| Compound | Space group | Theory | Lowest zone-center optical phonon frequency (negative if imaginary) [cm⁻¹] |
|---|---|---|---|
| PbCsBr2I | P4/mmm, no. 123 | PBE+D3 | 15.13 |
| α-As2Te3 | C2/m, no. 12 | PET-OMat-S+D3(BJ) (machine-learned potential) | 47.85 |
| In6P2NAs3 | P31m, no. 157 | GFN1-xTB (tight binding) | 29.75 |
| ScVH2 | Pmmm | DFT-PBE | 165.2 |